HfSnS4 in I-4, tetragonal
functional: mBEEF
computed band gap: 1.9 eV

TaMo7 in P4/mmm, tetragonal
functional: HISS+SOC
computed band gap: 0.0 eV

SrPdAuGe2 in F222, orthorhombic
functional: vdW-DF
computed band gap: 0.0 eV

beta-silicon nitride, -2% uniaxial deformation along [0001]
functional: r2SCAN meta-GGA
computed band gap: 5.2 eV
lab value: unstrained Si3N4 (amorphous): band gap 5.0 eV (stoichiometric)